PET-OMAD-S (machine-learned potential) gives In5AlP4Sb2 (Cm) a Debye temperature from elastic constants of 257.9 K.